Within r²SCAN, RePt2 [Immm] is found to have a bulk elastic modulus of 332 GPa.
Within r²SCAN, Cr3Ge [Pm-3n] is found to have a bulk elastic modulus of 72 GPa.
BiMnO(AsO4) [P-1] was studied in r²SCAN, where its bulk elastic modulus equals 62 GPa.
Within r²SCAN, zinc-blende SnGe is found to have a bulk elastic modulus of 54 GPa.